Task: estimate the GGA-PBEsol result for Rb2ZnSnTe4 (I-42m) (-1.5% uniaxial strain along [001]).
Answer: hole effective mass m_h* harmonically averaged over directions 0.647 m_e, E(ε) − E(0) 1.166 meV atom⁻¹ and stress along the uniaxial loading direction (positive for tension) -0.688 GPa